According to LDA, HfS8TiZr2 (Amm2) has a calculated smallest direct gap of 0.998 eV.